β-phase Ga2O3 (C2/m) at a doping level of 1.6×10²¹ cm⁻³ (Ta substituting for 4.17% of the Ga atoms), periodic array of neutral dopants, site beside 6 O, at the undoped r2SCAN lattice / r2SCAN (remark: not checked against measurements) / change from spin-orbit coupling in the Fermi level's depth in the band (undoped host with as many electrons in rigid bands): 0.000 eV
Fd-3m Ge_(1−x)As_x with x = 1.85% (8.1×10²⁰ substitutional As atoms per cm³), periodic array of neutral dopants, at the undoped r2SCAN lattice, conduction band edge taken at L / r2SCAN (remark: not checked against measurements) / change from spin-orbit coupling in the Fermi level's depth in the band (undoped host with as many electrons in rigid bands): 0.000 eV